First-principles data

- fcc nickel hydride: PBE atomic volume 6.4 A^3/atom
- In7Bi (space group P-6m2), Pb substituting for In (site 3 of 3), 7.14% Pb: LDA (remark: doubtful: the k-mesh, or the interpolation on it, may be too coarse) electronic DOS in a window of about ±0.4 eV centered on the Fermi energy 0.455 states/eV per atom
- IrCoGeSi (space group P21), (001)-oriented surface, 9.4 Å slab: PBEsol work function Φ 4.81 eV
- Zr4H7O (space group P-43m): PBE ZrH2–ZrO2 mixing energy (Fm-3m endmembers as reference) 28.81 meV atom⁻¹
- B2NAs (space group C2/m), (010)-oriented surface, 6.6 Å slab: PBEsol valence band maximum below the vacuum level 5.09 eV
- zinc metasilicate (space group R32), antimony substitutional on silicon, on 1 of 8 sublattice sites: PBE+D3(BJ) theoretical widest band gap in the vicinity of the Fermi level 1.351 eV, theoretical HOMO-LUMO gap 0.052 eV
- Ag2HgSiTe4 (space group I-42m), (100) surface, 15.5 Å film: LDA surface energy γ 0.51 J m⁻²
- phosphorus, substitutional zinc atom in a sheet, on 1 of 32 sublattice sites: r²SCAN lattice parameter a 3.290 Å, thickness between the outermost atoms 1.664 Å, average bond length at the dopant site (3 nearest neighbors) 2.261 Å, ΔA_atom/A_atom 1.385 %
- ordered Hf0.5Ti0.5S0.5Se1.5 (space group P3m1), neutral titanium interstitial, vs. pure elements, 24 atoms/cell: vdW-DF-cx (remark: doubtful: it includes the strain energy of another functional's geometry) ΔE_f -1.61 eV
- PtSeTe (space group P3m1), neutral F interstitial, 27-atom cell, from the pure elements: LDA (remark: doubtful: it includes the strain energy of another functional's geometry) ΔE_f -0.94 eV
- Co3IrSi4 (space group R3), antimony substitutional on silicon (next to 6 Co, 1 Ir and 6 Si), on 1 of 16 sublattice sites: r²SCAN (remark: doubtful: it includes the strain energy of another functional's geometry) substitutional energy 2.52 eV
- ordered Mg0.6Zn0.4O (space group Immm), (010)-oriented surface, 6.4 Å slab: HSE06@PBE theoretical E_g^dir 4.116 eV
- MoSSe (space group P-6m2), tantalum substitutional on molybdenum (next to 6 Se), on 1 of 8 sublattice sites: vdW-DF-cx (remark: doubtful: it includes the strain energy of another functional's geometry) substitutional energy -0.12 eV
- akimotoite (magnesium metasilicate) (space group R-3), (0001)-oriented surface, 18.3 Å slab: RPBE+D3 (remark: doubtful: it includes the strain energy of another functional's geometry) surface energy γ 1.49 J m⁻²
- Mn2Au5 (space group C2/m), (100)-oriented surface, 13.5 Å slab: PBEsol net magnetic moment μ 1.22 μB/atom
- cesium tellurium chloride (space group Fm-3m), bismuth substitutional on tellurium, on 1 of 4 sublattice sites: LDA lattice parameter a 10.08 Å, average bond length at the dopant site (6 nearest neighbors) 2.616 Å, ΔV_atom/V_atom -0.209 %
- anti-CdI2-type tantalum hemicarbide: r²SCAN electronic DOS in a window of about ±0.4 eV centered on the Fermi energy 0.222 states/eV per atom
- zinc-blende AlAs (space group F-43m), (110) surface, 6.1 Å film: PBEsol electron affinity 5.15 eV; vs lab value: AlAs (F-43m): electron affinity 3.5 eV (approximate value)
- ordered HfSe0.5S0.5Te, nanosheet: PBE (remark: doubtful) work function Φ 4.71 eV
- pyrite-type magnesium ditelluride, (111)-oriented surface, 8.2 Å slab: revPBE+D3(BJ) theoretical energy band gap 0.00 eV
- MnPtSb (space group F-43m), (110)-oriented surface, 8.8 Å slab: PBE surface energy γ 0.99 J m⁻²
- indium phosphide: LDA theoretical energy band gap 0.24 eV; vs lab value: band gap 1.35 eV (sphalerite, at Γ)
- Cd3SSeTe (space group P3m1), (11-20)-oriented surface, 8.7 Å slab: PBEsol avg. NN distance r_NN 2.565 Å, distance between the top and bottom atomic planes of the slab 7.494 Å, minimum distance between any two atoms 2.457 Å
- YNi2Si2 (space group I4/mmm), Ag substituting for Ni, 1 in 10: PBE substitutional energy 1.49 eV